{"formula": "tetragonal Ca2Pd3Al4Ge", "sg": "P-4m2, #115", "case": "silicon-for-aluminum substitution (Si_Al) (site 3 of 3), dopant: Si, 12.5%", "xc": "r2SCAN meta-GGA", "electronic DOS in a window of about ±0.4 eV centered on the Fermi energy [states/eV per atom]": 0.416}
{"formula": "tetragonal Ca2LaIn9", "sg": "P4/mmm, #123", "case": "magnesium-for-calcium substitution (Mg_Ca), on 1 of 4 sublattice sites", "xc": "HSE06 hybrid DFT", "electronic DOS in a window of about ±0.4 eV centered on the Fermi energy [states/eV per atom]": 0.419}
{"formula": "orthorhombic Au2Cu4MgZn", "sg": "C222, #21", "xc": "r²SCAN+SOC", "electronic DOS in a window of about ±0.4 eV centered on the Fermi energy [states/eV per atom]": 0.283}
{"formula": "rhombohedral Co2Pd3Ni2", "sg": "R3m, #160", "case": "copper-for-cobalt substitution (Cu_Co) (next to 6 Co and 6 Pd), dopant: Cu, 25%", "xc": "DFT-LDA", "electronic DOS in a window of about ±0.4 eV centered on the Fermi energy [states/eV per atom]": 1.248, "spin polarization near E_F [%]": -54.01, "net spin magnetization integrated over the cell [μ_B]": 9.43, "max. atomic spin moment m_s [μ_B]": 1.859}
{"formula": "monoclinic Pt4Pd3Sb", "sg": "C2/m, #12", "case": "tin-for-antimony substitution (Sn_Sb), on 1 of 4 sublattice sites", "xc": "r2SCAN meta-GGA", "remark": "doubtful: the k-mesh, or the interpolation on it, may be too coarse", "electronic DOS in a window of about ±0.4 eV centered on the Fermi energy [states/eV per atom]": 0.938}
{"formula": "Rh3Sn7", "sg": "Im-3m", "case": "neutral Rh vacancy, 40-atom cell", "xc": "r2SCAN meta-GGA", "electronic DOS in a window of about ±0.4 eV centered on the Fermi energy [states/eV per atom]": 0.405}
{"formula": "trigonal LaPdCd", "sg": "P31m, #157", "xc": "HSE06 hybrid DFT", "electronic DOS in a window of about ±0.4 eV centered on the Fermi energy [states/eV per atom]": 0.591}
{"formula": "Ca2BN", "sg": "C2/m", "case": "neutral Ca vacancy (3-fold site), 24-atom cell", "xc": "MS0", "electronic DOS in a window of about ±0.4 eV centered on the Fermi energy [states/eV per atom]": 0.307}
{"formula": "monoclinic Zr5SeS3", "sg": "Cm, #8", "xc": "DFT (PBEsol)", "electronic DOS in a window of about ±0.4 eV centered on the Fermi energy [states/eV per atom]": 0.655, "mixing energy relative to Zr5Se4 and Zr5S4 in the I4/m structure [meV/atom]": 1.327}
{"formula": "trigonal La6In2Al", "sg": "P31m, #157", "case": "neutral aluminum antisite on the indium site (Al_In), supercell size: 27 atoms", "xc": "SOGGA", "electronic DOS in a window of about ±0.4 eV centered on the Fermi energy [states/eV per atom]": 1.262}
{"formula": "1T-TaS2", "sg": "P-3m1", "case": "Ga substituting for Ta, 1 in 9", "xc": "r²SCAN+D3(BJ)", "electronic DOS in a window of about ±0.4 eV centered on the Fermi energy [states/eV per atom]": 0.406}
{"formula": "Ti2Co5Ag3", "sg": "P3m1", "xc": "r2SCAN meta-GGA", "electronic DOS in a window of about ±0.4 eV centered on the Fermi energy [states/eV per atom]": 0.825, "spin polarization near E_F [%]": -41.62, "max. atomic spin moment m_s [μ_B]": 1.954}
{"formula": "tetragonal ordered Ta0.75Nb0.25Co2", "sg": "P-4m2, #115", "xc": "DFT-LDA", "electronic DOS in a window of about ±0.4 eV centered on the Fermi energy [states/eV per atom]": 1.551, "spin polarization near E_F [%]": -4.88, "max. atomic spin moment m_s [μ_B]": 0.181}
{"formula": "La2PdGa10", "sg": "I4/mmm", "xc": "HSE06 hybrid DFT", "electronic DOS in a window of about ±0.4 eV centered on the Fermi energy [states/eV per atom]": 0.228}
{"formula": "V3RhPt4", "sg": "Amm2", "xc": "BEEF-vdW", "electronic DOS in a window of about ±0.4 eV centered on the Fermi energy [states/eV per atom]": 1.041}
{"formula": "cubic NbNiCuAl", "sg": "F-43m, #216", "case": "neutral nickel vacancy (V_Ni), supercell size: 32 atoms", "xc": "r2SCAN meta-GGA", "electronic DOS in a window of about ±0.4 eV centered on the Fermi energy [states/eV per atom]": 0.507}